* hybrid organosilica glass (SiCOH) with CH$_{2}$ substituted for one in four bridging oxygens (simulation cell Si$_{32}$C$_{16}$O$_{48}$H$_{32}$), reaction Si-C + CH3OH → Si-OCH3 + H-C of one molecule with one Si-C bond, at one 1.84 Å bond picked for a low product, with the attacked Si bonded to 3 O and 1 C, and the leaving C to 2 H and 2 Si at angles of 106°, 111° and 117° to the bond, in the product: r2SCAN+rVV10 (remark: the glass is a bond-switching model) distance from the attacked Si to the leaving C 3.90 Å, distance from the attacked Si to the molecule's O 1.61 Å, distance from the molecule's O to the transferred H 2.37 Å, distance from the leaving C to the transferred H 1.09 Å
* a-SiC:H with 42 at.% H (modeled as Si$_{40}$C$_{44}$H$_{60}$), reaction Si-C + HCl → Si-Cl + H-C of one molecule with one Si-C bond, one 1.92 Å bond taken as typical, Si (attacked, 4 C neighbours) and C (leaving, 2 H and 2 Si neighbours at 103°, 109° and 120° to the bond), once reacted: r2SCAN+rVV10 (remark: the glass is a bond-switching model) distance from the attacked Si to the leaving C 3.62 Å, distance from the attacked Si to the molecule's Cl 2.14 Å, distance from the molecule's Cl to the transferred H 2.48 Å, distance from the leaving C to the transferred H 1.08 Å